First-principles data

We ran DFT-PBE on a vanadium-on-Cr substitution in CrMo3N4 [P-3m1] (1 of 4 replaced) and found that its density of states within about 0.4 eV of the Fermi level is 0.490 states/eV per atom and its spin polarisation near the Fermi level is 1.64 %.
We ran DFT-PBE on the (010) face of CoFeB2 [Amm2] (thickness t = 8.6 Å) and found that its net moment is 0.39 μB per atom.
When the (11-20) face of GaInAsSb [P3m1] (thickness t = 4.3 Å) is calculated with DFT-PBEsol (remark: doubtful: it includes the strain energy of another functional's geometry), the surface energy is 0.35 J/m².
We ran DFT-PBE on the (100) face of CuAgAs2S2 [Pmn21] (thickness t = 3.9 Å) and found that its mean distance to the nearest neighbour is 2.277 Å, its distance between the film's outermost nuclei is 2.556 Å and its shortest distance between two atoms is 2.209 Å.
When the (100) face of β-gallium oxide (thickness t = 11.9 Å) is calculated with DFT-PBEsol, the mean distance to the nearest neighbour is 1.867 Å, the distance between the film's outermost nuclei is 10.05 Å and the shortest distance between two atoms is 1.831 Å.
We ran DFT-PBEsol on neutral V(Mg) in Zn2MgSe3 [P3m1] (periodic cell with 24 atoms) (remark: doubtful: the moment doesn't fit the electron count, so bands are partly filled on this k-mesh) and found that its calculated widest gap near the Fermi level is 1.379 eV and its calculated gap between filled and empty levels is 0.000 eV.
When the (110) face of Cu3Fe [P4/mmm] (thickness t = 5.4 Å) is calculated with DFT-PBE (remark: doubtful), the shortest distance between two atoms is 2.452 Å.
We ran HSE06@PBE on Al(In) (site 1 of 3) in ordered In0.6Ga0.4N [Cm] (1 of 9 replaced) and found that its calculated widest gap near the Fermi level is 1.443 eV and its calculated gap between filled and empty levels is 1.443 eV.